Relaxed structures from a DFT study of the Al-terminated θ-CuAl2(110) / 7 atomic planes of N-terminated rock-salt TaN(111) / Al-terminated θ-CuAl2(110) junction

They can include metastable forms and reference structures, such as a clean host or a free molecule. Learned potentials proposed many of the starting structures, and made any amorphous part.

The stack (Al60Cu36N28Ta21), relaxed in r2SCAN under constraints:
145
Lattice="8.3129 0 0 -4.0687 7.2488 0 0 0 45" pbc="T T F"
Al 3.51 1.262 5.637
Al -0.617 3.678 5.637
Al 3.568 6.095 5.637
Cu 1.417 0.054 6.421
Cu -0.647 1.262 6.421
Cu 5.603 2.47 6.421
Cu 3.539 3.678 6.421
Cu 1.476 4.886 6.421
Cu -0.588 6.095 6.421
Al 5.573 0.054 7.206
Al 1.446 2.47 7.206
Al -2.681 4.886 7.206
Al 0.004 0.006 8.556
Al 2.83 0.101 8.556
Al 4.189 2.423 8.556
Al -1.297 2.518 8.556
Al 0.062 4.839 8.556
Al 2.889 4.934 8.556
Al 5.573 0.054 9.906
Al 1.446 2.47 9.906
Al -2.681 4.886 9.906
Cu 1.42 0.065 10.677
Cu -0.64 1.268 10.659
Cu 5.614 2.479 10.669
Cu 3.53 3.672 10.667
Cu 1.468 4.878 10.66
Cu -0.595 6.082 10.668
Al 3.551 6.102 11.413
Al 3.532 1.253 11.462
Al -0.598 3.668 11.487
Al 4.95 3.716 12.732
Al 6.221 1.207 12.761
Al 0.715 1.276 12.815
Al 2.143 3.627 12.798
Al -1.977 6.134 12.759
Al 0.796 6.117 12.774
Al 3.461 6.091 14.112
Al 3.432 1.343 14.27
Al -0.416 3.482 14.263
Cu 7.534 1.13 14.882
Cu 3.566 3.729 14.887
Cu 1.462 4.869 14.883
Cu -0.565 6.184 14.913
Cu 1.356 0.106 14.952
Cu 5.571 2.423 14.973
Al -2.595 4.863 15.032
Al 5.495 0.004 15.854
Al 0.76 3.701 16.929
Ta 7.913 0.469 17.287
Ta -1.467 6.413 17.34
Ta 4.18 4.213 17.368
N 4.899 6.059 17.661
N 1.96 7.178 17.806
N 3.128 0.889 17.991
N 0.21 2.163 17.969
N 2.334 3.973 18.015
N -0.322 4.927 18.027
N 5.466 3.021 18.106
Ta 1.526 5.651 19.129
Ta 4.803 1.26 19.171
Ta 2.021 2.105 19.245
Ta -1.227 3.429 19.251
N 6.602 1.662 20.349
N 1.321 0.562 20.377
N 3.655 2.695 20.427
N 0.689 3.638 20.389
N 3.092 5.664 20.398
N 0.31 6.721 20.401
N -2.142 4.626 20.517
Ta 3.231 0.8 21.456
Ta -3.361 6.145 21.489
Ta -0.016 1.795 21.608
Ta 2.194 7.211 21.552
Ta 5.265 2.964 21.742
Ta 2.369 3.883 21.734
Ta -0.381 4.942 21.808
N 4.91 1.208 22.774
N 1.827 2.184 22.781
N -1.046 3.27 22.777
N 4.227 4.346 22.757
N 1.454 5.539 22.816
N -1.58 6.438 22.77
N 7.818 0.224 22.931
Ta 1.279 0.571 23.991
Ta 0.706 3.693 23.997
Ta 3.272 5.68 23.962
Ta 0.18 6.881 23.969
N -3.312 6.059 25.04
N 3.08 0.927 25.066
N 2.439 4.172 25.287
N -0.179 5.208 25.292
N 1.947 6.96 25.297
N 0.253 1.714 25.43
Ta 3.5 2.627 25.841
N 5.489 3.027 25.815
Ta -2.041 4.882 25.797
Ta 6.714 1.345 26.053
Al 1.409 5.436 26.459
Al 1.026 1.216 27.235
Al 5.271 3.42 27.946
Cu -2.995 5.94 28.133
Cu 3.272 7.21 28.218
Cu 5.2 1.039 28.349
Cu 3.094 2.266 28.292
Cu 1.123 3.594 28.28
Cu -0.947 4.723 28.294
Al 3.107 4.849 28.9
Al -0.895 2.285 29.029
Al -0.972 7.119 29
Al 1.737 2.252 30.401
Al 4.526 2.326 30.433
Al -2.406 4.693 30.405
Al 0.407 4.779 30.403
Al -3.685 7.147 30.354
Al 1.829 7.106 30.379
Al -1.023 2.3 31.733
Al 3.163 4.716 31.677
Al -0.989 7.136 31.755
Cu 5.2 1.085 32.509
Cu 3.136 2.309 32.517
Cu 1.071 3.509 32.496
Cu -1.004 4.717 32.512
Cu -3.073 5.921 32.511
Cu 3.193 7.13 32.499
Al 1.037 1.09 33.272
Al 5.222 3.506 33.272
Al 1.095 5.923 33.272
Al 3.78 1.042 34.622
Al 6.606 1.138 34.622
Al -0.348 3.459 34.622
Al 2.479 3.554 34.622
Al 3.838 5.875 34.622
Al -1.648 5.97 34.622
Al 1.037 1.09 35.972
Al 5.222 3.506 35.972
Al 1.095 5.923 35.972
Cu 5.193 1.09 36.756
Cu 3.129 2.298 36.756
Cu 1.066 3.506 36.756
Cu -0.998 4.714 36.756
Cu -3.06 5.923 36.756
Cu 3.188 7.131 36.756
Al -1.026 2.298 37.541
Al 3.159 4.714 37.541
Al -0.969 7.131 37.541

The stack (Al60Cu36N28Ta21), relaxed in r2SCAN under constraints:
145
Lattice="8.3129 0 0 -4.0687 7.2488 0 0 0 45" pbc="T T F"
Al 3.51 1.262 6.109
Al -0.617 3.678 6.109
Al 3.568 6.095 6.109
Cu 1.417 0.054 6.893
Cu -0.647 1.262 6.893
Cu 5.603 2.47 6.893
Cu 3.539 3.678 6.893
Cu 1.476 4.886 6.893
Cu -0.588 6.095 6.893
Al 5.573 0.054 7.678
Al 1.446 2.47 7.678
Al -2.681 4.886 7.678
Al 0.004 0.006 9.028
Al 2.83 0.101 9.028
Al 4.189 2.423 9.028
Al -1.297 2.518 9.028
Al 0.062 4.839 9.028
Al 2.889 4.934 9.028
Al 5.573 0.054 10.378
Al 1.446 2.47 10.378
Al -2.681 4.886 10.378
Cu -0.645 1.266 11.147
Cu 5.609 2.471 11.138
Cu 3.543 3.677 11.139
Cu 1.47 4.888 11.141
Cu -0.598 6.087 11.145
Cu 1.415 0.056 11.157
Al 3.527 1.263 11.927
Al 3.567 6.091 11.912
Al -0.626 3.679 11.956
Al 2.132 3.63 13.243
Al 0.798 6.137 13.249
Al 6.238 1.227 13.26
Al 0.748 1.292 13.278
Al 4.928 3.687 13.298
Al -1.996 6.035 13.26
Al 3.502 1.274 14.741
Al 3.53 6.041 14.657
Al -0.625 3.611 14.778
Cu 1.408 0.037 15.317
Cu 7.609 1.179 15.333
Cu 1.431 4.843 15.292
Cu 3.462 3.646 15.429
Cu -0.571 6.113 15.387
Cu 5.577 2.445 15.468
Al 5.52 4.899 16.101
Al 1.599 7.213 16.324
Al 1.388 3.42 17.279
Ta 0.045 0.076 17.598
Ta -0.924 6.095 17.872
N -2.886 5.599 18.019
N 0.699 1.82 18.221
N 2.415 6.907 18.174
N 2.948 3.7 18.395
N 0.238 4.603 18.384
N 3.624 0.615 18.454
N 5.99 2.703 18.533
Ta 4.674 3.974 19.261
Ta 5.369 0.918 19.506
Ta 1.932 5.351 19.546
Ta 2.357 1.83 19.626
Ta -0.603 2.987 19.607
N 1.769 0.142 20.656
N 4.194 2.412 20.718
N 1.363 3.468 20.693
N 3.723 5.35 20.686
N 0.645 6.461 20.746
N 7.05 1.309 20.801
N -1.712 4.25 20.797
Ta 3.664 0.546 21.814
Ta 0.608 1.612 21.785
Ta -2.758 5.855 21.807
Ta 2.578 6.765 21.941
Ta 0.121 4.68 21.995
Ta 2.945 3.712 22.164
Ta 5.976 2.684 22.324
N 4.781 4.043 22.946
N -3.923 7.108 23.025
N 5.386 0.889 23.108
N 2.262 1.941 23.149
N -1.1 6.159 23.088
N -0.563 3.009 23.169
N 1.963 5.211 23.251
Ta 1.135 3.49 24.327
Ta 0.652 6.498 24.286
Ta 1.53 0.354 24.449
N 3.424 0.52 25.326
N 0.53 1.679 25.493
N -2.876 5.832 25.482
N 2.404 6.93 25.569
N 2.845 3.705 25.673
N 0.148 4.878 25.703
N 5.814 2.612 25.971
Ta 3.581 5.477 26.105
Ta 3.875 2.138 26.181
Ta -1.718 4.432 26.233
Ta 7.263 1.233 26.538
Al 0.909 4.985 27.551
Al 1.092 0.112 28.139
Al 5.336 2.573 28.42
Cu 1.067 2.531 28.533
Cu 5.249 4.966 28.547
Cu 3.141 6.189 28.523
Cu 5.203 0.148 28.61
Cu 3.174 1.409 28.621
Cu -0.924 3.764 28.662
Al 3.026 3.848 29.263
Al -0.884 6.173 29.323
Al 7.368 1.304 29.508
Al 1.749 1.316 30.733
Al 0.435 3.827 30.737
Al 1.807 6.164 30.733
Al 4.599 6.207 30.699
Al 4.557 1.403 30.795
Al 5.951 3.784 30.778
Al 3.165 3.799 32.037
Al -0.952 6.205 32.033
Al 7.294 1.376 32.14
Cu 1.083 2.587 32.836
Cu 5.266 5.007 32.846
Cu 3.208 6.201 32.839
Cu 5.2 0.154 32.863
Cu 3.138 1.375 32.853
Cu -0.979 3.803 32.867
Al 1.052 0.168 33.616
Al 5.237 2.584 33.616
Al 1.11 5.001 33.616
Al 3.795 0.12 34.966
Al 6.621 0.216 34.966
Al -0.333 2.537 34.966
Al 2.494 2.632 34.966
Al -1.633 5.048 34.966
Al 3.853 4.953 34.966
Al 1.052 0.168 36.316
Al 5.237 2.584 36.316
Al 1.11 5.001 36.316
Cu 5.208 0.168 37.1
Cu 3.144 1.376 37.1
Cu 1.081 2.584 37.1
Cu -0.983 3.792 37.1
Cu 5.268 5.001 37.1
Cu 3.203 6.209 37.1
Al 7.302 1.376 37.885
Al 3.174 3.792 37.885
Al -0.954 6.209 37.885

The stack (Al60Cu36N28Ta21), relaxed in r2SCAN under constraints:
145
Lattice="8.3129 0 0 -4.0687 7.2488 0 0 0 45" pbc="T T F"
Al 3.51 1.262 6.109
Al -0.617 3.678 6.109
Al 3.568 6.095 6.109
Cu 1.417 0.054 6.893
Cu -0.647 1.262 6.893
Cu 5.603 2.47 6.893
Cu 3.539 3.678 6.893
Cu 1.476 4.886 6.893
Cu -0.588 6.095 6.893
Al 5.573 0.054 7.678
Al 1.446 2.47 7.678
Al -2.681 4.886 7.678
Al 0.004 0.006 9.028
Al 2.83 0.101 9.028
Al 4.189 2.423 9.028
Al -1.297 2.518 9.028
Al 0.062 4.839 9.028
Al 2.889 4.934 9.028
Al 5.573 0.054 10.378
Al 1.446 2.47 10.378
Al -2.681 4.886 10.378
Cu -0.648 1.267 11.144
Cu 5.602 2.468 11.143
Cu 1.476 4.88 11.127
Cu -0.592 6.089 11.15
Cu 1.417 0.061 11.153
Cu 3.547 3.674 11.156
Al -0.627 3.679 11.949
Al 3.568 6.093 11.908
Al 3.527 1.259 11.965
Al -2.009 6.015 13.244
Al 0.835 6.14 13.233
Al 0.745 1.295 13.269
Al 6.238 1.252 13.271
Al 2.143 3.607 13.252
Al 4.923 3.667 13.335
Al 3.551 6.019 14.687
Al 3.507 1.278 14.811
Al -0.651 3.629 14.779
Cu 1.422 4.824 15.248
Cu 1.393 0.011 15.284
Cu 7.605 1.183 15.309
Cu -0.579 6.116 15.343
Cu 3.501 3.674 15.464
Cu 5.59 2.471 15.554
Al -2.669 4.942 16.239
Al 1.548 7.167 16.238
Al 1.071 3.319 17.154
Ta 4.193 7.152 17.54
N 2.276 6.769 18.048
N 0.497 1.7 18.144
N -3.009 5.497 18.109
N 2.686 3.539 18.253
N -0.044 4.467 18.323
N 3.346 0.44 18.352
N 5.758 2.557 18.38
Ta 4.415 3.88 19.101
Ta -1.143 5.968 19.2
Ta 1.694 5.212 19.316
Ta 5.204 0.695 19.412
Ta -0.912 2.782 19.372
Ta 2.231 1.704 19.471
N 1.562 0.021 20.517
N 6.98 1.194 20.636
N 4.062 2.288 20.573
N 1.022 3.165 20.647
N -1.861 4.202 20.605
N 3.47 5.126 20.573
N 0.355 6.21 20.668
Ta 2.297 6.688 21.614
Ta 3.39 0.511 21.775
Ta -2.912 5.675 21.824
Ta 0.411 1.301 21.948
Ta 2.741 3.433 21.939
Ta -0.061 4.42 21.979
Ta 5.849 2.582 22.082
N 5.214 0.735 22.934
N 4.594 3.927 22.98
N -1.208 5.993 23.016
N 3.957 6.895 23.011
N 2.298 1.791 23.098
N 1.747 5.022 23.057
N -0.816 2.768 23.154
Ta 1.57 0.091 24.197
Ta 0.99 3.14 24.167
Ta 3.66 5.262 24.208
Ta 0.445 6.509 24.218
N 3.408 0.481 25.334
N -3.006 5.612 25.34
N 0.13 4.73 25.43
N 2.734 3.724 25.477
N 2.236 6.514 25.49
N 0.528 1.298 25.634
N 5.793 2.582 26.037
Ta -1.706 4.422 26.026
Ta 3.802 2.208 26.067
Ta 7 0.896 26.256
Al 1.685 4.95 26.602
Al 1.296 0.854 27.452
Al 5.527 3.051 28.192
Cu -2.743 5.573 28.352
Cu 3.355 1.894 28.519
Cu 1.382 3.232 28.5
Cu -0.696 4.357 28.505
Cu 3.547 6.864 28.454
Cu 5.47 0.674 28.58
Al 3.354 4.496 29.116
Al -0.709 6.746 29.216
Al -0.627 1.93 29.264
Al 1.998 1.889 30.623
Al -2.141 4.325 30.631
Al 0.662 4.408 30.622
Al 2.093 6.731 30.604
Al -3.419 6.782 30.587
Al 4.789 1.956 30.661
Al 3.424 4.346 31.901
Al -0.761 1.928 31.963
Al -0.729 6.764 31.977
Cu 5.46 0.712 32.733
Cu 3.397 1.938 32.74
Cu 1.334 3.14 32.722
Cu -0.74 4.346 32.738
Cu -2.81 5.55 32.736
Cu 3.454 6.759 32.725
Al 1.299 0.719 33.497
Al 5.484 3.135 33.497
Al 1.357 5.552 33.497
Al 4.042 0.671 34.847
Al 6.868 0.767 34.847
Al -0.086 3.088 34.847
Al 2.741 3.183 34.847
Al 4.1 5.504 34.847
Al -1.386 5.599 34.847
Al 1.299 0.719 36.197
Al 5.484 3.135 36.197
Al 1.357 5.552 36.197
Cu 5.455 0.719 36.981
Cu 3.391 1.927 36.981
Cu 1.328 3.135 36.981
Cu -0.736 4.343 36.981
Cu -2.798 5.552 36.981
Cu 3.45 6.76 36.981
Al -0.764 1.927 37.766
Al 3.421 4.343 37.766
Al -0.707 6.76 37.766

The stack (Al60Cu36N28Ta21), relaxed in r2SCAN under constraints:
145
Lattice="8.3129 0 0 -4.0687 7.2488 0 0 0 45" pbc="T T F"
Al 3.51 1.262 6.109
Al -0.617 3.678 6.109
Al 3.568 6.095 6.109
Cu 1.417 0.054 6.893
Cu -0.647 1.262 6.893
Cu 5.603 2.47 6.893
Cu 3.539 3.678 6.893
Cu 1.476 4.886 6.893
Cu -0.588 6.095 6.893
Al 5.573 0.054 7.678
Al 1.446 2.47 7.678
Al -2.681 4.886 7.678
Al 0.004 0.006 9.028
Al 2.83 0.101 9.028
Al 4.189 2.423 9.028
Al -1.297 2.518 9.028
Al 0.062 4.839 9.028
Al 2.889 4.934 9.028
Al 5.573 0.054 10.378
Al 1.446 2.47 10.378
Al -2.681 4.886 10.378
Cu -0.658 1.262 11.137
Cu 1.479 4.877 11.128
Cu 1.415 0.057 11.153
Cu 5.606 2.474 11.157
Cu 3.561 3.68 11.151
Cu -0.595 6.085 11.156
Al 3.522 1.268 11.947
Al -0.613 3.659 11.944
Al 3.566 6.097 11.882
Al 0.745 1.32 13.244
Al 2.173 3.565 13.212
Al -2.037 5.973 13.239
Al 0.853 6.197 13.196
Al 6.281 1.276 13.333
Al 4.916 3.62 13.41
Al 3.61 6.042 14.593
Al 3.648 1.246 14.745
Al -0.754 3.638 14.721
Cu 1.413 4.798 15.126
Cu 1.479 0.1 15.241
Cu -0.577 6.085 15.309
Cu -0.608 1.235 15.383
Cu 3.481 3.645 15.495
Cu 5.601 2.412 15.886
Al 1.683 7.026 16.136
Al -2.758 5.034 16.16
Al 0.864 2.993 16.84
N 2.51 3.306 17.831
N 0.305 1.389 17.947
N 5.646 2.312 18.034
N -0.214 4.221 18.012
N 5.188 5.351 17.998
N 2.112 6.586 17.955
N 3.185 0.187 18.096
Ta 4.228 3.653 18.755
Ta 4.849 0.591 18.966
Ta -0.954 2.537 19.039
Ta 3.878 6.738 18.975
Ta -1.26 5.588 19.057
Ta 2.09 1.634 19.175
Ta 1.545 4.809 19.182
N 3.601 5.027 20.237
N 4.033 2.108 20.277
N -2.632 7.134 20.277
N 6.875 0.945 20.355
N 0.774 2.897 20.371
N -2.004 3.995 20.35
N 0.357 6.318 20.357
Ta 2.706 3.449 21.387
Ta 2.228 6.418 21.414
Ta -0.163 4.471 21.505
Ta 3.163 0.511 21.553
Ta -3.003 5.473 21.639
Ta 0.314 1.187 21.728
Ta 5.785 2.476 21.794
N 5.099 0.585 22.608
N 4.501 3.733 22.724
N 2.178 1.829 22.789
N -0.846 2.731 22.824
N 1.613 4.774 22.805
N -1.276 5.897 22.752
N 3.869 6.792 22.775
Ta 0.887 2.942 23.913
Ta 3.585 5.116 23.918
Ta 0.344 6.438 23.937
Ta -2.587 7.222 23.912
N 3.308 0.379 25.059
N 0.023 4.597 25.119
N 5.198 5.503 25.075
N 2.633 3.597 25.204
N 2.133 6.388 25.182
N 0.422 1.268 25.348
N 5.719 2.474 25.717
Ta -1.799 4.317 25.75
Ta 3.733 2.107 25.785
Ta 6.891 0.784 25.946
Al 1.57 4.832 26.286
Al 1.15 0.868 27.202
Al 5.355 3.072 27.963
Cu -2.91 5.587 28.068
Cu 3.2 1.896 28.238
Cu 1.216 3.237 28.246
Cu -0.87 4.359 28.231
Cu 3.399 6.884 28.188
Cu 5.32 0.681 28.276
Al 3.173 4.518 28.842
Al -0.856 6.745 28.928
Al -0.789 1.943 29.002
Al 1.84 1.901 30.348
Al 0.496 4.422 30.35
Al 1.932 6.747 30.323
Al -3.58 6.798 30.319
Al 4.628 1.951 30.383
Al -2.308 4.332 30.364
Al 3.258 4.359 31.631
Al -0.923 1.937 31.694
Al -0.894 6.774 31.695
Cu 5.294 0.721 32.458
Cu 3.234 1.948 32.463
Cu 1.171 3.151 32.452
Cu -0.901 4.356 32.465
Cu -2.975 5.559 32.461
Cu 3.288 6.769 32.454
Al 1.135 0.729 33.223
Al 5.32 3.145 33.223
Al 1.193 5.562 33.223
Al 3.878 0.681 34.573
Al 6.704 0.777 34.573
Al -0.25 3.098 34.573
Al 2.577 3.193 34.573
Al 3.936 5.514 34.573
Al -1.55 5.609 34.573
Al 1.135 0.729 35.923
Al 5.32 3.145 35.923
Al 1.193 5.562 35.923
Cu 5.291 0.729 36.707
Cu 3.227 1.937 36.707
Cu 1.164 3.145 36.707
Cu -0.9 4.353 36.707
Cu -2.962 5.562 36.707
Cu 3.286 6.77 36.707
Al -0.928 1.937 37.492
Al 3.257 4.353 37.492
Al -0.871 6.77 37.492

The stack (Al60Cu36N28Ta21), relaxed in r2SCAN under constraints:
145
Lattice="8.3129 0 0 -4.0687 7.2488 0 0 0 45" pbc="T T F"
Al 3.51 1.262 6.109
Al -0.617 3.678 6.109
Al 3.568 6.095 6.109
Cu 1.417 0.054 6.893
Cu -0.647 1.262 6.893
Cu 5.603 2.47 6.893
Cu 3.539 3.678 6.893
Cu 1.476 4.886 6.893
Cu -0.588 6.095 6.893
Al 5.573 0.054 7.678
Al 1.446 2.47 7.678
Al -2.681 4.886 7.678
Al 0.004 0.006 9.028
Al 2.83 0.101 9.028
Al 4.189 2.423 9.028
Al -1.297 2.518 9.028
Al 0.062 4.839 9.028
Al 2.889 4.934 9.028
Al 5.573 0.054 10.378
Al 1.446 2.47 10.378
Al -2.681 4.886 10.378
Cu -0.647 1.267 11.146
Cu 5.61 2.471 11.141
Cu 3.544 3.677 11.138
Cu 1.471 4.886 11.142
Cu -0.597 6.089 11.141
Cu 1.414 0.058 11.156
Al 3.528 1.263 11.925
Al 3.565 6.092 11.915
Al -0.626 3.681 11.953
Al 2.133 3.637 13.248
Al 0.803 6.14 13.24
Al 6.24 1.231 13.27
Al 0.743 1.3 13.273
Al 4.929 3.693 13.294
Al -1.997 6.043 13.25
Al 3.523 6.064 14.647
Al 3.505 1.295 14.734
Al -0.609 3.612 14.774
Cu 1.413 0.059 15.309
Cu 1.436 4.855 15.31
Cu 7.614 1.195 15.351
Cu 3.468 3.664 15.432
Cu -0.563 6.125 15.357
Cu 5.58 2.46 15.471
Al 5.537 4.932 16.048
Al 1.612 7.226 16.332
Al 1.432 3.37 17.28
Ta 0.067 0.114 17.605
Ta -0.855 6.057 17.83
N -2.847 5.638 18.005
N 2.445 6.886 18.183
N 0.774 1.808 18.285
N 3.653 0.583 18.426
N 2.991 3.673 18.427
N 0.302 4.574 18.373
N 6.008 2.719 18.532
Ta 4.759 4.08 19.187
Ta 1.972 5.332 19.51
Ta 5.428 0.918 19.577
Ta 2.535 1.774 19.586
Ta -0.629 2.998 19.623
N 7.251 1.278 20.679
N 4.262 2.434 20.742
N 1.347 3.356 20.724
N -1.658 4.409 20.738
N 3.75 5.338 20.688
N 1.784 0.305 20.778
N 0.713 6.386 20.766
Ta -2.761 5.843 21.744
Ta 2.635 6.909 21.82
Ta 3.727 0.516 21.856
Ta 0.507 1.709 22.047
Ta 5.97 2.618 22.072
Ta 2.965 3.589 22.09
Ta 0.184 4.66 22.079
N 5.456 0.941 23.14
N 2.429 1.862 23.117
N 4.842 4.115 23.14
N 2.017 5.216 23.151
N -1.08 6.105 23.154
N -3.957 7.153 23.152
N -0.67 2.956 23.328
Ta 1.27 3.357 24.297
Ta 0.758 6.651 24.291
Ta 3.844 5.449 24.37
Ta 1.901 0.331 24.48
Ta -1.439 4.411 24.609
N -2.791 5.812 25.332
N 3.657 0.669 25.45
N 0.246 4.873 25.528
N 2.969 3.952 25.584
N 2.472 6.717 25.629
N 0.829 1.569 25.735
N 6.087 2.906 25.918
Ta 4.122 2.444 26.08
Ta 7.247 1.185 26.286
Al 1.803 5.159 26.678
Al 1.601 1.312 27.596
Al 6.005 3.611 27.844
Cu 3.781 2.4 28.544
Cu -0.252 4.868 28.495
Cu -2.366 6.069 28.458
Cu 7.976 0.079 28.554
Cu 5.866 1.217 28.583
Cu 1.776 3.668 28.626
Al 3.828 4.909 29.142
Al -0.297 7.239 29.177
Al -0.321 2.461 29.261
Al 1.041 0.045 30.643
Al -1.718 4.827 30.624
Al 2.473 7.231 30.632
Al 2.415 2.38 30.676
Al 5.211 2.476 30.654
Al 1.085 4.894 30.674
Al 3.756 0.01 31.989
Al -0.35 2.43 31.997
Al 3.84 4.841 31.962
Cu 7.93 0.007 32.765
Cu 5.87 1.215 32.755
Cu 3.814 2.433 32.771
Cu 1.744 3.633 32.774
Cu -0.329 4.844 32.774
Cu -2.395 6.051 32.775
Al 1.711 1.219 33.535
Al 5.896 3.635 33.535
Al 1.769 6.052 33.535
Al 4.454 1.171 34.885
Al 7.28 1.267 34.885
Al 0.326 3.588 34.885
Al 3.153 3.683 34.885
Al 4.512 6.004 34.885
Al -0.974 6.099 34.885
Al 1.711 1.219 36.235
Al 5.896 3.635 36.235
Al 1.769 6.052 36.235
Cu 7.931 0.011 37.019
Cu 5.867 1.219 37.019
Cu 3.803 2.427 37.019
Cu 1.74 3.635 37.019
Cu -0.324 4.843 37.019
Cu -2.386 6.052 37.019
Al 3.774 0.011 37.804
Al -0.352 2.427 37.804
Al 3.833 4.843 37.804

The stack (Al60Cu36N28Ta21), relaxed in r2SCAN under constraints:
145
Lattice="8.3129 0 0 -4.0687 7.2488 0 0 0 45" pbc="T T F"
Al 3.51 1.262 6.109
Al -0.617 3.678 6.109
Al 3.568 6.095 6.109
Cu 1.417 0.054 6.893
Cu -0.647 1.262 6.893
Cu 5.603 2.47 6.893
Cu 3.539 3.678 6.893
Cu 1.476 4.886 6.893
Cu -0.588 6.095 6.893
Al 5.573 0.054 7.678
Al 1.446 2.47 7.678
Al -2.681 4.886 7.678
Al 0.004 0.006 9.028
Al 2.83 0.101 9.028
Al 4.189 2.423 9.028
Al -1.297 2.518 9.028
Al 0.062 4.839 9.028
Al 2.889 4.934 9.028
Al 5.573 0.054 10.378
Al 1.446 2.47 10.378
Al -2.681 4.886 10.378
Cu -0.647 1.266 11.147
Cu 5.609 2.471 11.14
Cu 3.544 3.678 11.138
Cu 1.472 4.886 11.143
Cu -0.597 6.088 11.142
Cu 1.415 0.057 11.158
Al 3.528 1.264 11.925
Al 3.566 6.091 11.916
Al -0.627 3.68 11.955
Al 2.135 3.63 13.248
Al 0.802 6.138 13.242
Al 6.24 1.229 13.269
Al 0.744 1.294 13.274
Al 4.928 3.688 13.299
Al -1.996 6.036 13.253
Al 3.508 1.287 14.74
Al 3.533 6.053 14.655
Al -0.613 3.611 14.776
Cu 1.415 0.048 15.311
Cu 7.621 1.191 15.347
Cu 1.437 4.848 15.302
Cu 3.467 3.654 15.436
Cu -0.565 6.119 15.364
Cu 5.583 2.453 15.475
Al 5.532 4.917 16.082
Al 1.612 7.219 16.317
Al 1.423 3.334 17.265
Ta 0.059 0.075 17.61
Ta -0.869 6.057 17.841
N -2.849 5.63 18.022
N 2.43 6.869 18.162
N 0.754 1.775 18.282
N 0.273 4.539 18.318
N 3.625 0.606 18.403
N 2.968 3.663 18.422
N 6.004 2.721 18.523
Ta 4.726 3.986 19.254
Ta 2.523 1.753 19.547
Ta 1.903 5.316 19.496
Ta 5.441 0.874 19.567
Ta -0.629 3.034 19.623
N 7.237 1.361 20.731
N 4.284 2.466 20.735
N 1.291 3.368 20.683
N -1.746 4.428 20.702
N 3.664 5.364 20.729
N 0.639 6.3 20.742
N 1.809 0.309 20.801
Ta 2.509 6.909 21.741
Ta 3.788 0.539 21.784
Ta -2.677 5.861 21.846
Ta 2.856 3.68 22.049
Ta 0.615 1.68 22.069
Ta -0.012 4.579 22.084
Ta 6.176 2.788 22.219
N 4.704 4.065 23.133
N 1.898 5.171 23.139
N -1.025 6.219 23.131
N 5.45 1.01 23.214
N 2.591 1.944 23.156
N 4.269 7.157 23.164
N -0.895 3.532 23.874
Ta 1.931 0.415 24.402
Ta 1.22 3.321 24.375
Ta 3.946 5.548 24.448
Ta 0.75 6.542 24.356
Ta 7.271 1.418 24.472
Ta 4.14 2.447 24.633
N 3.685 0.636 25.402
N 2.559 6.707 25.393
N 3.064 3.895 25.485
N -2.709 5.842 25.463
N 0.691 1.503 25.644
N 5.882 2.596 25.726
Ta -1.432 4.407 25.729
N 0.465 4.937 25.726
Al 2.1 5.214 26.667
Al 0.973 0.751 27.407
Al 5.396 2.751 27.597
Cu -2.959 5.371 28.166
Cu 3.204 1.708 28.368
Cu -0.965 4.09 28.404
Cu 3.298 6.58 28.394
Cu 5.266 0.454 28.474
Cu 1.166 2.995 28.461
Al 3.287 4.155 28.955
Al -0.947 6.555 28.988
Al -0.931 1.699 29.136
Al 1.806 1.655 30.49
Al 4.625 1.763 30.5
Al 5.983 4.099 30.476
Al 0.457 4.214 30.479
Al -3.608 6.543 30.452
Al 1.901 6.493 30.5
Al 3.263 4.124 31.772
Al -0.878 6.541 31.818
Al -0.921 1.702 31.87
Cu 5.292 0.492 32.604
Cu 3.228 1.708 32.613
Cu 1.173 2.928 32.586
Cu -0.899 4.126 32.611
Cu -2.965 5.326 32.601
Cu 3.293 6.531 32.615
Al 1.139 0.497 33.371
Al 5.324 2.913 33.371
Al 1.197 5.33 33.371
Al 3.882 0.449 34.721
Al 6.708 0.545 34.721
Al -0.246 2.866 34.721
Al 2.581 2.961 34.721
Al 3.94 5.282 34.721
Al -1.546 5.377 34.721
Al 1.139 0.497 36.071
Al 5.324 2.913 36.071
Al 1.197 5.33 36.071
Cu 5.295 0.497 36.855
Cu 3.231 1.705 36.855
Cu 1.168 2.913 36.855
Cu -0.896 4.121 36.855
Cu -2.958 5.33 36.855
Cu 3.29 6.538 36.855
Al -0.924 1.705 37.64
Al 3.261 4.121 37.64
Al -0.867 6.538 37.64
